α-cristobalite SiO2(101) with 4.9 single silanols per nm², band of the Si-O stretch of OH bonded to Hf and Si (one mode per cell) at the reacting site after the step O-Hf(C5H5)(OH)2* + H2O → O-Hf(OH)3* + CpH (earlier: HfCp(NMe2)3 binds at O-H and loses NMe2 as HNMe2, then H2O replaces the grafted group's NMe2 with OH, releasing HNMe2 (twice)), 1.6 nm² cell / r2SCAN+rVV10 (remark: the product may have lower forms) / bond length averaged over the stretching bonds: 1.650 Å / Cartesian interatomic force constant along the bond: 22.1 eV/Å²
ruthenium(0001) carrying a quarter monolayer of oxygen in hcp hollows, (2×2), band of the Ru-C stretch of CH3 bonded to Ru (one mode per cell) at the reacting site after the step InMe3 → InMe2* + Me*, computational cell 1.0 nm² in area / r2SCAN+rVV10 (remark: the product may have lower forms) / bond length averaged over the stretching bonds: 2.160 Å / Cartesian interatomic force constant along the bond: 6.5 eV/Å²
clean monoclinic HfO2(-111) surface, band of the Mo-Cl stretch of Cl bonded to Mo (one mode per cell) at the reacting site after the step MoCl5 → MoCl4* + Cl*, computational cell 1.3 nm² in area / r2SCAN+rVV10 (remark: the product may have lower forms) / bond length averaged over the stretching bonds: 2.252 Å / Cartesian interatomic force constant along the bond: 14.1 eV/Å² / relative contribution of the named vibration to the band: 74 %
(0001) surface of β-Si3N4 bearing 6.0 OH and 6.0 NH per square nanometer, band of the O-H stretch of hydrogen-bonded OH bonded to Si (one mode per cell) at the reacting site after the step O-H* + SiMe3(NMe2) → O-SiMe3* + HNMe2, computational cell 1.5 nm² in area / r2SCAN+rVV10 (remark: the product may have lower forms) / bond length averaged over the stretching bonds: 0.975 Å / Cartesian interatomic force constant along the bond: 42.2 eV/Å² / length of the H···N hydrogen bond: 1.94 Å